Simulation summary

When monoclinic Ba2UAu2S5 (C2/m) is calculated with DFT (PBEsol), the avg. NN distance at the Au site (4 neighbors) is 2.477 Å.